Compound & Theory & Remark & Enthalpy of the singlet transition state for step 2 of 2 relative to the separated reactants at 298 K [kJ/mol] \\
\hline
gas-phase ligand exchange Ru(CH3)Cp(CO)2 + AlH3 → RuH(CH3)(CO)2 + AlH2Cp & ωB97M-V//ωB97X-D3(BJ) & not checked against measurements & -6.3 \\